Formula  Space group  Theory  net magnetization [T]
Sr2FeAs2O6  C2/m  r2SCAN+U  0.30